Computed values

Task: estimate the r²SCAN result for Al3 Ca1 Pd2 (Cmcm).
Answer: resistivity times mean free path along worst axis 20.1 ×10⁻¹⁶ Ω m²

Q: What does r²SCAN give for Cr1 Mn3 (P$\bar{4}$m2)?
A: The absorption of a small sphere in water (400 to 700 nm) is 13 μm²/μm³ and the absorption of a small sphere in water (700 to 1350 nm) is 5.5 μm²/μm³.

Q: What does r²SCAN give for Ag1 F1 (P6$_3$/mmc)?
A: The mean electron effective mass is 0.44 m_e.

Q: What does r²SCAN give for BaPdAg2In4 (R-3m)?
A: The electrons per atom (filled shells, Ba 5p) is 5.9, the band centre from the Fermi level (filled shells, Ba 5p) is -14.08 eV, the electrons per atom (filled shells, Pd 4d) is 9.4, the band centre from the Fermi level (filled shells, Pd 4d) is -3.20 eV, the electrons per atom (filled shells, Ag 4d) is 9.8 and the band centre from the Fermi level (filled shells, Ag 4d) is -5.32 eV.